Simulation summary

Crystal	Symmetry	Case	Theory	E_vac − E_F [eV]
IrCoSi2	P2_1, monoclinic	(100) slab, 13.7 Å thin film	PBE	4.77